{"compound": "Al4SbAs3", "space_group": "P-43m", "method": "PBEsol", "VRH shear modulus G [GPa]": 36.05, "modulus of elasticity (Hill average) [GPa]": 91.61, "second-order elastic constant C11 [GPa]": 99.49, "second-order elastic constant C12 [GPa]": 50.10, "second-order elastic constant C44 [GPa]": 46.46, "Hill-averaged Poisson ratio": 0.271}
{"compound": "ReMo4S10", "space_group": "No. 8", "method": "PBE+D3(BJ)", "formation energy [eV per atom]": -0.9}
{"compound": "RbBSe3", "space_group": "P21/c", "method": "PBEsol", "calculated electronic band gap [eV]": 1.5}
{"compound": "In2ScGaO6", "space_group": "R3", "system": "Si substituting for Ga, 1 in 4", "method": "PBEsol", "lattice parameter along the a axis [angstrom]": 5.318, "lattice constant c [angstrom]": 14.06, "average nearest-neighbor distance at the 6-coordinate dopant site [angstrom]": 1.846, "volume change per atom [%]": -0.853}
{"compound": "Al2CuNi", "space_group": "No. 123", "system": "(110)-oriented surface, 10.4 Å film", "method": "revPBE", "electron work function [eV]": 4.6}
{"compound": "As2Se3", "space_group": "No. 12", "system": "2D form, 3 layers", "method": "PET-OMAD-S+D3(BJ) (machine-learned potential)", "cleaving energy [J/m²]": 0.8}
{"compound": "LiOH", "space_group": "No. 129", "system": "2D form, 3 layers", "method": "LDA", "ionization potential [eV]": 5.0}
{"compound": "MnW", "space_group": "No. 35", "system": "(010)-oriented surface, 6.4 Å film", "method": "MACE-MPA-0 (machine-learned potential)", "E_surf [J/m²]": 2.6}
{"compound": "wurtzite SnC", "method": "PBEsol", "volume [Å^3/atom]": 16}
{"compound": "Pt3NaB", "space_group": "No. 191", "system": "neutral H interstitial, 30-atom cell", "method": "r2SCAN+D3(BJ)-ATM", "DOS within ~0.4 eV of EF [states/eV per atom]": 0.262}
{"compound": "TiOsP", "space_group": "P-62m", "system": "Nb substituting for Ti, 16.7% Nb", "method": "PBEsol", "lattice parameter along the a axis [angstrom]": 6.203, "lattice constant c [angstrom]": 3.711, "average nearest-neighbor distance at the 15-coordinate dopant site [angstrom]": 2.894, "volume change per atom [%]": 0.654}
{"compound": "Zr2CN", "space_group": "No. 166", "system": "(11-20)-oriented surface, 8.2 Å film", "method": "PBEsol", "electron work function [eV]": 3.1}